formula, system, functional, remark, "adsorption energy, negative when adsorption is favourable [eV]"
N2O on the fully Si–H terminated Si(111) surface, "coverage 0.87 per nm², intact", r²SCAN+rVV10, "not checked against measurements; at best metastable, as a reacted form is lower in r2SCAN+rVV10", -0.14
"AlMe3 adsorbed on dried amorphous SiO2, with strained, exposed Si and 1.4 free OH per nm²", "coverage 0.69 per nm², intact", HSE06-D3//r²SCAN+rVV10, "the same calculation in r2SCAN+rVV10 missed its lab check; partly dissociated, with a bond stretched by over 18%; one small patch, and a learned potential made the glass; counts from the monomer, though the vapour can be largely dimers; the surface is metastable, as it has a lower form; at best metastable, as a reacted form is lower in r2SCAN+rVV10", -1.53
WF6 adsorbed on OH-terminated amorphous HfO2 (6.7 OH nm⁻²), "coverage 0.84 per nm², intact", r²SCAN+rVV10, "not checked against measurements; partly dissociated, with a bond stretched by over 18%; one small patch, and a learned potential made the glass; a bond of the surface opens", -1.95
"TiCl4 on hydroxylated α-Al2O3(1-102) (4.1 terminal OH, 4.1 bridging OH per nm²)", "coverage 0.82 per nm², intact", RPBE-D3//r²SCAN+rVV10, not checked against measurements; a bond of the surface opens, -2.11